Calculated properties

tetragonal Pt2PdNi6 (P4_2/mnm, tetragonal), (100) facet, d_slab = 3.8 Å / optPBE-vdW / DOS near EF (about ±0.2 eV): 1.615 states/eV per atom / DOS spin polarization near EF: -68.79 % / maximum local spin moment: 0.915 μ_B
rhombohedral Sn4BiTe5 (R-3m, rhombohedral) / hybrid DFT (HSE06) / DOS near EF (about ±0.4 eV): 0.410 states/eV per atom